Computed values

Crystal  Space group  System  Theory  Remark  ε_zz (z normal to the (0001) plane) [%]
aluminium nitride  -  -2.25% biaxial strain in the (0001) plane  PBEsol  -  1.286
TiSiC2  R3m  -1% biaxial strain in the (0001) plane  PBEsol  -  0.551
SrGaGeH  No. 156  +2% biaxial strain in the (0001) plane  PBEsol  -  -1.277
dibarium nitride  No. 166  +3% biaxial strain in the (0001) plane  PBEsol  -  -0.929
YGa2  P6/mmm  +2.4% biaxial strain in the (0001) plane  PBEsol  -  -5.775
hcp Hf  P63/mmc  -2% biaxial strain in the (0001) plane  PBEsol  -  1.431
2H-carborundum  -  +1.6% biaxial strain in the (0001) plane  PBEsol  -  -0.318
rhombohedral germanium monotelluride  -  -2.4% biaxial strain in the (0001) plane  r²SCAN  -  3.250
BeZnS2  No. 156  +1.5% biaxial strain in the (0001) plane  PBEsol  -  -0.712
BeZnSe2  R3m  +1.5% biaxial strain in the (0001) plane  PBEsol  -  -0.808
hcp Zn  P63/mmc  -2.4% biaxial strain in the (0001) plane  PBEsol  -  8.221
ScAuGe  No. 186  +0.5% biaxial strain in the (0001) plane  PBEsol  -  -0.373
hexagonal trisodium phosphide  No. 194  -1% biaxial strain in the (0001) plane  PBEsol  -  0.223
hcp Mg  P63/mmc  -3% biaxial strain in the (0001) plane  PBEsol  -  3.297
zinc(II) oxide  -  +0.8% biaxial strain in the (0001) plane  PBEsol  -  -0.818
lithium nitrate  No. 167  +2.4% biaxial strain in the (0001) plane  PBEsol  -  -1.077
ZrSiC2  No. 156  -3% biaxial strain in the (0001) plane  r²SCAN  -  2.740
2H-tin(IV) sulfide  No. 164  +0.8% biaxial strain in the (0001) plane  PBE+D3(BJ)  doubtful  -0.871
AlBN2  R3m  +0.8% biaxial strain in the (0001) plane  PBEsol  -  -0.239
ordered Ge0.5Si0.5C  No. 160  +1% biaxial strain in the (0001) plane  PBEsol  -  -0.177
GaBNP  P3m1  +3.6% biaxial strain in the (0001) plane  PBEsol  -  -0.770
InAlPAs  P3m1  -1.2% biaxial strain in the (0001) plane  PBEsol  -  0.641
indium(III) nitride  -  +3% biaxial strain in the (0001) plane  PBEsol  -  -2.502
MgMoN2  No. 194  +1% biaxial strain in the (0001) plane  PBEsol  -  -0.340